r²SCAN ΔSCF on r²SCAN+rVV10 geometries predicts that a surface Ti atom (bonded to 5 O; 0.6 Å below the surface's top heavy atom; one of 9 alike) of bare TiO2 anatase (001) surface (remark: the real surface's full reconstruction is left out; the substrate's Ti line converged slowly; less sure for a transition metal in a compound) has a ΔBE_initial(Ti 2p3/2) vs. substrate peak of -0.64 eV.